Relaxed structures from a DFT study of interstitial H near the interface of amorphous Al2O3 on bixbyite In2O3(001)

They can include metastable forms and reference structures, such as a clean host or a free molecule. Learned potentials proposed many of the starting structures, and made any amorphous part.

A periodic cell (Al88HIn96O276, net moment 1 μB), relaxed in HSE06:
461
Lattice="10.1571 10.1571 0 -10.1571 10.1571 0 0 0 26.5713" pbc="T T T"
O -3.716 3.994 0.176
O -3.717 14.15 0.177
O 1.944 4.495 0.258
O 1.944 14.651 0.258
O -6.289 9.491 0.363
O 3.869 9.491 0.363
In -7.48 7.783 0.954
In 2.677 7.783 0.955
In -2.29 2.691 1.124
In 0.084 4.952 1.088
In -2.547 7.761 1.15
In 7.611 7.761 1.15
In 0.209 9.842 1.079
In -2.29 12.848 1.125
In 0.084 15.109 1.087
In 0.209 19.999 1.079
In 2.708 2.794 1.245
In 2.708 12.951 1.245
In -4.804 5.439 1.273
In 5.354 5.439 1.274
In -4.869 10.734 1.252
In 5.288 10.735 1.252
O -0.848 1.245 2.104
O 1.192 6.434 2.143
O -3.845 9.097 2.134
O 6.312 9.098 2.134
O -0.848 11.402 2.105
O 1.192 16.59 2.143
O -5.97 14.208 2.244
O 4.187 14.207 2.243
O -6.153 6.798 2.331
O 4.005 6.799 2.332
O -8.446 9.173 2.417
O 1.711 9.174 2.417
O -1.421 4.136 2.484
O -3.363 6.349 2.529
O -1.084 8.669 2.477
O -1.421 14.293 2.485
O -3.362 16.506 2.529
O -1.084 18.826 2.477
O -6.498 11.504 2.555
O 3.659 11.504 2.555
O -3.664 11.89 2.633
O 6.493 11.891 2.632
O 1.367 3.636 2.684
O 1.367 13.793 2.685
In 2.648 5.249 3.32
In -2.336 10.286 3.331
In 7.821 10.286 3.33
In 2.648 15.406 3.32
In -0.183 2.679 3.687
In -4.638 7.77 3.672
In 0.479 7.763 3.652
In 5.519 7.771 3.671
In -0.183 12.835 3.688
In 0.479 17.919 3.652
In -5.247 12.842 3.768
In 4.91 12.843 3.768
In -7.496 10.316 3.996
In 2.66 10.318 3.997
In -2.367 5.23 4.064
In -2.367 15.386 4.065
O 1.346 1.705 4.836
O -1.053 6.813 4.805
O -6.153 8.731 4.758
O 4.003 8.732 4.758
O 1.345 11.862 4.839
O -3.719 13.843 4.827
O 6.438 13.844 4.827
O -1.052 16.969 4.804
O 3.654 4.142 4.913
O 1.726 6.364 4.879
O -3.371 9.194 4.856
O 6.786 9.195 4.855
O -1.415 11.436 4.87
O 8.742 11.436 4.868
O 3.653 14.299 4.914
O 1.726 16.52 4.88
O -3.84 6.443 5.235
O 6.317 6.443 5.234
O -8.906 9.115 5.207
O 1.249 9.116 5.208
O -0.957 4.039 5.259
O -6.062 11.496 5.28
O 4.094 11.497 5.28
O -0.955 14.196 5.26
In 0.152 0.5 6.223
In -2.385 2.702 6.23
In 2.683 2.709 6.23
In 0.153 5.593 6.224
In -7.487 7.782 6.216
In -2.406 7.785 6.213
In 2.668 7.783 6.216
In 7.752 7.785 6.211
In -4.932 9.972 6.211
In 5.225 9.973 6.209
In 0.151 10.658 6.226
In -2.384 12.859 6.231
In 2.682 12.867 6.232
In -4.941 15.063 6.242
In 5.216 15.063 6.242
In 0.154 15.748 6.224
O 1.265 4.055 7.201
O -6.064 6.444 7.197
O 4.091 6.445 7.195
O -0.979 9.127 7.175
O -3.82 11.523 7.181
O 6.337 11.524 7.179
O 1.266 14.212 7.207
O -0.979 19.284 7.172
O -6.518 9.208 7.542
O 3.637 9.212 7.542
O -1.043 1.732 7.635
O -3.364 4.13 7.556
O -1.429 6.368 7.553
O 1.33 6.823 7.643
O -3.753 8.759 7.622
O 6.404 8.76 7.619
O -8.445 11.445 7.584
O 1.712 11.446 7.587
O -1.043 11.89 7.638
O -3.364 14.288 7.553
O -1.428 16.526 7.552
O 1.333 16.978 7.643
O -6.136 13.829 7.674
O 4.023 13.828 7.674
In 2.675 5.25 8.432
In -2.407 10.332 8.403
In 7.75 10.333 8.397
In 2.679 15.406 8.435
In 4.855 7.805 8.746
In 0.491 2.712 8.759
In -5.298 7.798 8.75
In -0.212 7.792 8.761
In -4.591 12.867 8.775
In 0.493 12.868 8.765
In 5.569 12.868 8.775
In -0.208 17.949 8.757
In -2.392 5.252 9.09
In -7.483 10.326 9.104
In 2.673 10.33 9.107
In -2.391 15.41 9.088
O -3.747 6.829 9.831
O 6.407 6.834 9.829
O -1.049 3.67 9.865
O 1.322 8.768 9.887
O -1.438 9.219 9.927
O 8.724 9.223 9.922
O 6.788 11.45 9.934
O -3.368 11.455 9.938
O -6.146 11.888 9.927
O 4.014 11.895 9.929
O -1.047 13.83 9.869
O 1.325 18.922 9.887
O 1.696 4.134 9.972
O 3.623 6.404 9.951
O 1.706 14.292 9.979
O 3.63 16.55 9.959
O 1.245 1.367 10.347
O -3.793 4.073 10.297
O -0.97 6.441 10.324
O -6.076 9.157 10.312
O 4.08 9.162 10.313
O -3.796 14.235 10.289
O -0.968 16.601 10.321
O 1.25 11.529 10.354
In -2.381 2.72 11.278
In 2.662 2.681 11.338
In 0.131 4.886 11.299
In -4.912 5.613 11.276
In 5.229 5.626 11.258
In -7.477 7.828 11.3
In -2.437 7.799 11.271
In 2.677 7.833 11.301
In 7.725 7.814 11.259
In 0.113 10.009 11.299
In -4.966 10.693 11.321
In 5.191 10.698 11.323
In 2.679 12.849 11.344
In -2.383 12.886 11.285
In 0.14 15.048 11.298
In 0.117 20.163 11.3
O -6.075 14.217 12.126
O -3.871 9.143 12.221
O 6.289 9.149 12.22
O 4.134 14.203 12.165
O 1.229 6.436 12.345
O 1.234 16.593 12.347
O -0.99 1.376 12.373
O -0.987 11.537 12.377
O -1.413 4.126 12.631
O -3.361 6.374 12.596
O -1.067 8.78 12.624
O -3.737 11.958 12.631
O 6.414 11.975 12.63
O -1.39 14.288 12.634
O -3.35 16.558 12.595
O -1.064 18.937 12.624
O 1.339 3.653 12.739
O -6.132 6.879 12.679
O 4.028 6.881 12.676
O -8.479 9.2 12.655
O 1.675 9.199 12.656
O 1.359 13.814 12.744
O -6.532 11.476 12.841
O 3.62 11.469 12.841
H -3.955 14.541 12.896
In 2.726 5.273 13.377
In -2.485 10.288 13.428
In 7.669 10.292 13.428
In 2.736 15.433 13.383
In 0.384 7.757 13.784
In 0.387 17.914 13.785
In -0.171 2.729 13.911
In -4.639 7.747 13.923
In 5.516 7.745 13.929
In -5.226 12.895 13.856
In -0.159 12.889 13.911
In 4.917 12.891 13.857
In -2.289 5.314 14.143
In -2.278 15.466 14.158
In -7.59 10.222 14.277
In 2.565 10.218 14.279
O 3.809 4.233 14.797
O 3.821 14.403 14.808
O -1.242 6.986 14.852
O -3.172 8.953 14.873
O 6.983 8.954 14.874
O -1.241 17.147 14.855
O -5.989 9.049 14.98
O 4.168 9.049 14.981
O 1.056 1.404 15.07
O -3.442 3.569 15.086
O 1.059 11.562 15.072
O -3.416 13.713 15.14
O -4.041 6.143 15.244
O 6.117 6.133 15.246
O 2.151 6.274 15.248
O -1.479 11.27 15.206
O 8.674 11.279 15.198
O -4.357 11.397 15.208
O 5.799 11.401 15.206
O -0.818 4.162 15.322
O -0.796 14.33 15.319
O 2.145 16.431 15.251
O 1.104 8.895 15.429
O 1.104 19.053 15.43
Al -2.903 12.136 15.808
Al 7.25 12.157 15.789
Al -2.157 8.065 15.944
Al 8.001 8.07 15.946
Al -0.015 0.169 16.085
Al -5.378 10.287 16.087
Al -0.016 10.323 16.087
Al 4.781 10.289 16.086
O -6.82 11.307 16.249
O 3.339 11.309 16.248
Al -4.13 4.739 16.251
Al 3.055 4.919 16.276
Al -4.118 14.895 16.269
Al 3.055 15.08 16.282
O 1.598 3.858 16.412
O 1.604 14.015 16.419
Al 1.917 2.081 16.717
Al 0.052 4.763 16.712
Al 1.669 7.283 16.665
Al 1.919 12.236 16.721
Al 0.06 14.924 16.718
Al 1.67 17.446 16.665
O -1.015 9.051 16.916
O -1.016 19.214 16.916
O -5.528 14.252 17.117
O 4.631 14.25 17.12
O 0.107 6.493 17.186
O 0.109 16.655 17.191
O -2.699 4.874 17.394
O -3.092 7.601 17.358
O 7.067 7.602 17.359
O -2.689 15.036 17.408
O 0.64 1.067 17.524
O 0.642 11.22 17.526
O 2.848 6.109 17.636
O -4.583 9.894 17.587
O 5.573 9.893 17.586
O -2.844 12.204 17.575
O 7.303 12.214 17.558
O 2.851 16.271 17.639
O 1.464 8.485 18.021
O 1.466 18.648 18.021
O -0.396 3.93 18.308
O -0.39 14.087 18.311
Al -2.161 3.472 18.41
Al -2.564 6.318 18.401
Al -0.292 8.132 18.355
Al -2.155 13.629 18.417
Al -2.558 16.483 18.408
Al -0.29 18.294 18.356
O 2.454 2.769 18.461
O 2.456 12.922 18.466
Al -4.3 8.293 18.578
Al 5.857 8.294 18.578
Al -5.985 13.357 18.558
Al 4.173 13.357 18.56
Al -3.647 10.966 18.727
Al 6.51 10.969 18.719
O -6.011 7.989 18.978
O 4.145 7.985 18.974
Al 1.098 3.585 19.342
Al -7.555 8.708 19.35
Al 2.602 8.705 19.347
Al -9.392 10.86 19.265
Al 0.764 10.855 19.266
Al 1.101 13.738 19.347
Al 3.355 6.211 19.393
O -3.943 6.591 19.402
O 6.218 6.594 19.406
O -1.252 6.95 19.446
O -5.146 11.968 19.383
O 5.013 11.969 19.382
Al 3.36 16.373 19.395
O -1.248 17.114 19.451
O -3.334 9.403 19.599
O 6.823 9.406 19.596
O -0.413 9.533 19.602
O -0.413 19.694 19.601
O -3.22 3.904 19.724
O 4.294 4.562 19.656
O -3.218 14.057 19.729
O 4.293 14.721 19.656
O -7.696 10.416 19.764
O 2.462 10.412 19.763
O 7.719 11.599 20.047
O -2.439 11.594 20.06
O 0.303 2.19 20.157
O 1.885 4.877 20.241
O 0.302 12.343 20.158
O 1.886 15.031 20.246
O 2.118 7.321 20.305
O 2.117 17.478 20.304
Al -4.211 5.311 20.596
Al -4.208 15.468 20.597
Al -1.913 9.829 20.659
Al 8.244 9.832 20.655
Al -6.225 11.174 20.778
Al 3.933 11.172 20.777
Al -3.667 12.723 20.925
Al 6.49 12.724 20.919
O -5.868 6.26 21.214
O 4.289 6.258 21.215
Al -1.586 6.781 21.252
Al -1.585 16.941 21.255
Al 3.694 4.245 21.415
Al 3.691 14.401 21.414
O -7.056 12.638 21.51
O 3.101 12.636 21.509
Al -0.897 2.264 21.55
Al 1.672 6.162 21.638
Al -0.899 12.417 21.552
Al 1.672 16.318 21.638
O -2.844 5.675 21.734
O -4.626 11.388 21.742
O 5.533 11.387 21.739
O -2.842 15.833 21.735
O -2.254 8.369 21.797
O 7.902 8.372 21.797
O -6.415 9.501 21.782
O 3.744 9.501 21.782
O -4.705 14.105 21.791
O 5.451 14.105 21.788
O -0.097 6.118 21.996
O -0.97 10.688 22.016
O 9.185 10.692 22.013
O -0.096 16.275 21.997
O -2.398 2.944 22.111
O -2.398 13.099 22.117
Al -6.166 7.72 22.194
Al 3.991 7.719 22.193
O 0.146 3.39 22.488
O 0.146 13.546 22.487
O 2.491 4.676 22.68
O 2.492 14.831 22.683
Al 1.824 2.863 22.806
Al 1.824 13.018 22.807
O 2.408 7.35 22.867
O 2.408 17.507 22.867
O -8.655 11.137 22.952
O 1.503 11.136 22.954
Al -3.21 4.242 23.086
Al -3.209 14.399 23.089
Al -7.212 10.162 23.21
Al 2.947 10.161 23.21
Al -3.21 8.308 23.34
Al 6.946 8.309 23.339
Al 0.013 0.09 23.405
Al -0.184 4.957 23.395
Al 0.016 10.245 23.408
Al -0.183 15.112 23.395
O -4.927 7.738 23.483
O 5.23 7.738 23.483
Al -4.422 11.358 23.485
Al 5.735 11.359 23.483
O 0.125 8.585 23.966
O -3.251 10.034 23.983
O 6.906 10.034 23.982
O 0.125 18.744 23.964
O -6.04 11.086 24.134
O 4.118 11.086 24.134
O -1.712 4.696 24.163
O -4.02 5.396 24.18
O -3.991 12.897 24.178
O 6.167 12.898 24.176
O -1.712 14.854 24.164
O -4.019 15.553 24.181
O -2.198 7.41 24.442
O -2.198 17.568 24.441
Al 1.77 7.71 24.545
Al 1.769 17.867 24.544
O 1.642 3.164 24.587
O 0.87 5.88 24.557
O 1.641 13.32 24.588
O 0.87 16.037 24.557
O -7.648 9.358 24.663
O 2.51 9.358 24.663
O -0.662 1.065 24.784
O -0.661 11.221 24.786
Al -5.32 6.356 24.898
Al 4.837 6.356 24.898
Al 2.324 4.869 25.151
Al -2.649 5.835 25.244
Al 2.325 15.025 25.151
Al -2.649 15.994 25.244
O 4.106 4.592 25.29
O 4.106 14.749 25.29
Al -0.694 7.796 25.405
Al -2.225 10.516 25.38
Al 7.931 10.517 25.38
Al -0.694 17.955 25.404
O 3.146 6.821 25.465
O 3.146 16.978 25.465
Al 0.47 2.265 25.58
Al 0.47 12.422 25.581
Al -4.894 13.435 25.586
Al 5.264 13.435 25.584
Al -6.927 10.641 25.758
Al 3.23 10.641 25.758
O -4.125 6.724 26.296
O 6.032 6.724 26.296
O 0.889 8.089 26.336
O -1.534 9.163 26.323
O 8.623 9.164 26.322
O 0.889 18.246 26.335
O -5.942 12.172 26.442
O 4.215 12.172 26.441
O -1.359 6.359 26.543
O -8.566 11.341 26.534
O -3.207 11.323 26.532
O 1.591 11.341 26.535
O 6.95 11.324 26.531
O -1.359 16.517 26.542
O -0.576 3.227 26.568
O -0.576 13.384 26.568

A periodic cell (Al88HIn96O276, charge -1), relaxed in HSE06:
461
Lattice="10.1571 10.1571 0 -10.1571 10.1571 0 0 0 26.5713" pbc="T T T"
O -0.577 13.386 -0.002
O -3.715 3.995 0.178
O -3.719 14.152 0.182
O 1.943 4.495 0.255
O 1.943 14.651 0.252
O -6.288 9.493 0.363
O 3.871 9.492 0.364
In -7.48 7.784 0.955
In 2.677 7.785 0.959
In -2.289 2.692 1.127
In 0.086 4.954 1.091
In 0.211 9.844 1.083
In -2.29 12.85 1.128
In 0.086 15.11 1.088
In 0.21 20.002 1.081
In 2.709 2.798 1.247
In -2.544 7.763 1.152
In 7.613 7.764 1.153
In 2.71 12.954 1.245
In -4.802 5.441 1.274
In 5.356 5.444 1.278
In -4.868 10.736 1.255
In 5.289 10.736 1.255
O -0.848 1.248 2.103
O 1.196 6.437 2.143
O -3.844 9.099 2.133
O 6.313 9.1 2.135
O -0.846 11.404 2.103
O 1.195 16.593 2.141
O -5.97 14.21 2.243
O 4.188 14.209 2.242
O -6.151 6.8 2.33
O 4.007 6.802 2.333
O -8.444 9.175 2.415
O 1.714 9.176 2.418
O -1.42 4.14 2.483
O -3.36 6.351 2.528
O -1.081 8.671 2.478
O -1.42 14.297 2.484
O -3.359 16.509 2.53
O -1.082 18.829 2.477
O -6.497 11.507 2.554
O 3.659 11.506 2.555
O -3.663 11.891 2.633
O 6.494 11.892 2.633
O 1.366 3.642 2.683
O 1.366 13.797 2.682
In 2.651 5.252 3.326
In -2.333 10.288 3.335
In 7.822 10.287 3.335
In 2.65 15.408 3.322
In -0.181 2.682 3.691
In -4.634 7.773 3.674
In 0.483 7.765 3.658
In 5.522 7.772 3.678
In -0.181 12.838 3.692
In 0.481 17.921 3.654
In -5.245 12.845 3.772
In 4.909 12.843 3.772
In -7.494 10.32 3.998
In 2.664 10.318 4.003
In -2.364 5.234 4.067
In -2.365 15.388 4.069
O 1.348 1.707 4.832
O -1.05 6.816 4.804
O -6.152 8.733 4.754
O 4.004 8.732 4.759
O 1.349 11.865 4.837
O -3.715 13.846 4.822
O 6.439 13.847 4.822
O -1.051 16.972 4.803
O 3.658 4.143 4.91
O 1.729 6.37 4.879
O -3.368 9.194 4.854
O 6.788 9.196 4.858
O -1.411 11.438 4.867
O 8.744 11.439 4.865
O 3.654 14.299 4.911
O 1.728 16.523 4.878
O -3.837 6.445 5.233
O 6.32 6.444 5.234
O -8.905 9.117 5.204
O 1.254 9.118 5.21
O -0.956 4.043 5.257
O -6.062 11.497 5.278
O 4.096 11.496 5.281
O -0.951 14.198 5.258
In 0.154 0.502 6.224
In -2.386 2.705 6.229
In 2.685 2.713 6.235
In 0.158 5.596 6.23
In -7.484 7.784 6.217
In -2.402 7.788 6.218
In 2.674 7.782 6.228
In 7.752 7.785 6.219
In -4.928 9.975 6.214
In 5.223 9.969 6.221
In 0.155 10.66 6.231
In -2.382 12.862 6.236
In 2.683 12.867 6.236
In -4.938 15.064 6.25
In 5.217 15.066 6.242
In 0.155 15.75 6.229
O 1.272 4.059 7.189
O -6.062 6.447 7.194
O 4.096 6.445 7.195
O -0.976 9.128 7.176
O -3.815 11.525 7.171
O 6.337 11.526 7.174
O 1.269 14.214 7.205
O -0.977 19.286 7.17
O -3.363 4.134 7.547
O -1.426 6.37 7.55
O -6.516 9.21 7.537
O 3.643 9.208 7.547
O -3.359 14.292 7.547
O -1.425 16.527 7.548
O -1.044 1.736 7.626
O 1.332 6.824 7.645
O -3.751 8.76 7.619
O 6.407 8.759 7.627
O -8.447 11.445 7.576
O 1.717 11.446 7.586
O -1.036 11.89 7.632
O 1.336 16.983 7.638
O -6.133 13.829 7.673
O 4.025 13.832 7.668
In -2.403 10.335 8.409
In 7.75 10.338 8.4
In 2.682 15.411 8.436
In 2.687 5.253 8.457
In 0.484 2.721 8.751
In -5.297 7.802 8.755
In -0.205 7.794 8.77
In 4.865 7.788 8.773
In -4.589 12.866 8.784
In 0.494 12.869 8.771
In 5.569 12.873 8.775
In -0.203 17.953 8.761
In -2.395 5.256 9.088
In -7.48 10.329 9.102
In 2.678 10.327 9.114
In -2.39 15.413 9.096
O -3.745 6.831 9.825
O 6.42 6.822 9.843
O -1.067 3.67 9.857
O 1.66 4.135 9.947
O 1.331 8.767 9.893
O -1.428 9.22 9.929
O 8.734 9.239 9.918
O -3.365 11.456 9.924
O 6.787 11.461 9.928
O -6.147 11.874 9.912
O 4.014 11.906 9.926
O -1.042 13.834 9.861
O 1.33 18.927 9.886
O 3.643 6.409 9.959
O 1.712 14.296 9.975
O 3.63 16.554 9.958
O 1.235 1.368 10.332
O -3.802 4.08 10.287
O -0.972 6.44 10.319
O -6.074 9.153 10.309
O 4.087 9.174 10.315
O 1.26 11.531 10.35
O -3.785 14.224 10.282
O -0.953 16.613 10.313
In -2.387 2.731 11.279
In 2.642 2.671 11.33
In 0.122 4.882 11.299
In -4.911 5.62 11.278
In -7.477 7.838 11.309
In -2.432 7.796 11.274
In 2.7 7.82 11.305
In 7.728 7.848 11.254
In 0.129 10.01 11.31
In -4.962 10.681 11.329
In 5.188 10.718 11.326
In -2.381 12.897 11.306
In 2.684 12.857 11.346
In 0.151 15.062 11.294
In 0.124 20.174 11.309
In 5.3 5.581 11.366
O 3.943 4.123 12.018
O -3.873 9.104 12.22
O 6.295 9.201 12.216
O 4.14 14.21 12.168
O 1.221 6.438 12.335
O 1.24 16.611 12.349
O -0.998 1.387 12.368
O -0.943 11.54 12.393
O -1.43 4.135 12.632
O -3.357 6.366 12.594
O -1.055 8.771 12.626
O -3.678 11.858 12.603
O 6.41 12.004 12.633
O -1.351 14.292 12.609
O -3.322 16.675 12.603
O -1.052 18.963 12.63
O 1.295 3.639 12.728
O -6.129 6.883 12.679
O 4.034 6.892 12.701
O -8.466 9.223 12.659
O 1.689 9.194 12.661
O 1.385 13.828 12.745
O -6.482 11.526 12.827
O 3.62 11.481 12.846
H -3.968 14.393 13.002
In 2.707 5.265 13.357
In -2.466 10.277 13.432
In 7.668 10.307 13.432
In 2.74 15.443 13.387
In -5.08 13.054 13.748
In 0.401 7.75 13.79
In 0.368 17.912 13.794
In -0.183 2.73 13.915
In -4.633 7.761 13.916
In 5.526 7.759 13.935
In -0.141 12.908 13.911
In 4.919 12.905 13.859
In -2.287 5.323 14.146
In -2.367 15.42 14.094
In 2.568 10.224 14.28
In -7.55 10.272 14.252
O 3.785 4.232 14.777
O 3.839 14.424 14.815
O -1.268 17.115 14.837
O -1.234 6.99 14.86
O -3.165 8.958 14.88
O 6.988 8.972 14.885
O -5.974 9.075 14.968
O 4.171 9.066 14.991
O 1.067 1.404 15.065
O -3.436 3.58 15.093
O 1.075 11.573 15.08
O -4.037 6.158 15.246
O 2.113 6.281 15.239
O -1.465 11.257 15.229
O 8.683 11.297 15.197
O -4.346 11.436 15.191
O 5.807 11.413 15.21
O -0.816 4.17 15.329
O 6.101 6.146 15.272
O -3.337 13.72 15.27
O -0.762 14.361 15.287
O 2.155 16.435 15.256
O 1.107 8.903 15.436
O 1.119 19.046 15.429
Al -2.891 12.119 15.841
Al 7.258 12.169 15.791
Al 8.002 8.05 15.931
Al -2.148 8.072 15.947
Al 0.002 0.164 16.077
Al -5.358 10.323 16.069
Al -0.014 10.332 16.09
Al 4.786 10.305 16.09
Al -4.132 4.751 16.247
Al 3.061 4.926 16.254
O -6.819 11.3 16.274
O 3.354 11.331 16.266
Al -4.093 14.915 16.308
Al 3.062 15.097 16.287
O 1.602 3.865 16.426
O 1.619 14.028 16.434
Al 1.677 17.475 16.649
Al 1.925 2.085 16.711
Al 0.06 4.775 16.711
Al 1.667 7.295 16.66
Al 1.924 12.246 16.722
Al 0.065 14.944 16.7
O -1.008 9.053 16.927
O -1.009 19.21 16.9
O -5.528 14.268 17.118
O 4.637 14.261 17.126
O 0.107 6.504 17.201
O 0.121 16.675 17.192
O -2.701 4.885 17.396
O -3.088 7.61 17.36
O 7.076 7.622 17.372
O -2.67 15.067 17.449
O 0.64 1.075 17.518
O 0.649 11.226 17.53
O 2.852 6.121 17.623
O -4.565 9.913 17.578
O 5.572 9.907 17.595
O -2.81 12.193 17.612
O 7.31 12.222 17.562
O 2.87 16.296 17.64
O 1.469 8.493 18.024
O 1.473 18.668 18.021
O -0.394 3.943 18.311
O -0.376 14.101 18.308
Al -0.281 18.302 18.343
Al -2.158 3.486 18.407
Al -2.567 6.327 18.402
Al -0.287 8.133 18.357
Al -2.141 13.647 18.421
Al -2.545 16.513 18.427
O 2.458 2.77 18.469
O 2.461 12.925 18.478
Al -4.294 8.313 18.567
Al 5.86 8.307 18.58
Al -5.982 13.362 18.55
Al 4.175 13.365 18.559
Al -3.635 10.973 18.737
Al 6.517 10.98 18.721
O -6.002 8.014 18.984
O 4.15 7.988 18.977
Al 1.101 3.59 19.336
Al -7.553 8.719 19.35
Al 2.607 8.709 19.346
Al -9.389 10.868 19.256
Al 0.768 10.859 19.267
Al 1.102 13.743 19.346
Al 3.357 6.214 19.381
O -3.949 6.597 19.399
O 6.23 6.611 19.426
O -5.139 11.977 19.39
O 5.022 11.983 19.391
Al 3.392 16.399 19.387
O -1.257 6.955 19.452
O -1.232 17.131 19.463
O -3.328 9.407 19.601
O 6.823 9.419 19.603
O -0.407 9.534 19.61
O -0.412 19.704 19.595
O -3.215 3.911 19.727
O 4.302 4.569 19.653
O -3.208 14.052 19.743
O 4.295 14.731 19.655
O -7.696 10.424 19.772
O 2.468 10.416 19.768
O -2.432 11.587 20.098
O 7.727 11.608 20.056
O 0.304 2.196 20.153
O 1.892 4.88 20.239
O 0.3 12.346 20.158
O 2.121 7.324 20.302
O 1.891 15.02 20.268
O 2.126 17.479 20.298
Al -4.211 5.315 20.595
Al -4.202 15.469 20.598
Al -1.907 9.828 20.665
Al 8.25 9.836 20.653
Al -6.227 11.183 20.776
Al 3.934 11.178 20.777
Al -3.668 12.724 20.934
Al 6.484 12.73 20.918
O -5.863 6.271 21.214
O 4.288 6.258 21.219
Al -1.587 6.783 21.253
Al -1.581 16.946 21.26
Al 3.693 4.255 21.411
Al 3.68 14.407 21.407
Al -0.906 2.266 21.537
Al -0.91 12.412 21.545
O -7.057 12.646 21.511
O 3.1 12.638 21.512
Al 1.674 6.166 21.634
Al 1.675 16.322 21.633
O -2.845 5.679 21.736
O -4.633 11.393 21.75
O 5.533 11.391 21.742
O -2.836 15.835 21.742
O -2.254 8.37 21.803
O 7.905 8.377 21.801
O -6.416 9.506 21.785
O 3.748 9.502 21.785
O -4.706 14.111 21.796
O 5.445 14.11 21.787
O -0.096 6.122 21.994
O -0.962 10.686 22.025
O 9.187 10.696 22.013
O -0.092 16.28 22
O -2.404 2.947 22.114
O -2.402 13.099 22.133
Al -6.165 7.727 22.195
Al 3.993 7.72 22.193
O 0.141 3.392 22.481
O 0.142 13.544 22.485
O 2.486 4.681 22.679
O 2.497 14.834 22.697
Al 1.819 2.868 22.801
Al 1.82 13.02 22.805
O 2.408 7.355 22.866
O 2.407 17.511 22.864
O -8.654 11.141 22.955
O 1.509 11.137 22.959
Al -3.213 4.248 23.084
Al -3.208 14.404 23.092
Al -7.211 10.168 23.212
Al 2.952 10.163 23.212
Al -3.211 8.311 23.343
Al 6.947 8.314 23.34
Al 0.014 0.095 23.404
Al -0.183 4.958 23.392
Al 0.022 10.248 23.413
Al -0.181 15.112 23.394
O -4.927 7.742 23.486
O 5.231 7.741 23.485
Al -4.422 11.362 23.49
Al 5.738 11.363 23.484
O 0.128 8.587 23.969
O -3.251 10.037 23.986
O 6.908 10.039 23.984
O 0.125 18.749 23.964
O -6.04 11.088 24.14
O 4.123 11.085 24.138
O -1.712 4.701 24.161
O -4.02 5.399 24.181
O -3.992 12.9 24.186
O 6.167 12.902 24.179
O -1.709 14.859 24.168
O -4.018 15.557 24.185
O -2.198 7.414 24.444
O -2.198 17.574 24.443
Al 1.77 7.712 24.544
Al 1.77 17.869 24.543
O 1.637 3.169 24.583
O 0.868 5.885 24.557
O 1.638 13.32 24.587
O 0.869 16.041 24.558
O -7.648 9.361 24.663
O 2.512 9.36 24.665
O -0.662 1.069 24.785
O -0.658 11.221 24.792
Al -5.32 6.359 24.899
Al 4.838 6.359 24.9
Al 2.323 4.872 25.148
Al 2.325 15.025 25.142
Al -2.648 5.838 25.244
Al -2.647 15.999 25.245
O 4.105 4.595 25.288
O 4.108 14.752 25.295
Al -0.692 7.797 25.407
Al -2.224 10.518 25.383
Al 7.933 10.52 25.381
Al -0.693 17.958 25.404
O 3.146 6.823 25.464
O 3.147 16.982 25.463
Al 0.47 2.27 25.579
Al 0.47 12.424 25.584
Al -4.896 13.439 25.59
Al 5.265 13.437 25.587
Al -6.928 10.643 25.76
Al 3.232 10.643 25.76
O -4.124 6.726 26.297
O 6.033 6.728 26.298
O 0.891 8.091 26.338
O -1.532 9.163 26.324
O 8.625 9.167 26.323
O 0.89 18.249 26.334
O -5.942 12.175 26.444
O 4.217 12.174 26.443
O -1.357 6.361 26.543
O -8.565 11.345 26.533
O -3.205 11.325 26.534
O 1.594 11.344 26.536
O 6.95 11.327 26.532
O -1.358 16.521 26.543
O -0.577 3.23 26.568
